First-principles data

crystal & symmetry & case & method & static dielectric constant εs (AMSET input) & effective polar optical phonon energy [meV] \\
\hline
CaAlTeBr₃ & P3m1 & temperature: 300, carriers: holes, doping: 19 & phonons at Γ and the response to a field (r²SCAN+D3) & 6.0 & 26 \\
Tm₂O₂S & P3̄m1 & - & phonons at Γ and the response to a field (PBEsol) & 13.3 & 55 \\
Ba₂TiSnO₆ & Fm3̄m & temperature: 600, bands: hse06, carriers: electrons, doping: 21 & phonons at Γ and the response to a field (r²SCAN) & 29.8 & 73 \\
Li4ZnN2 & R-3m & - & phonons at Γ and the response to a field (r²SCAN) & 9.2 & 71 \\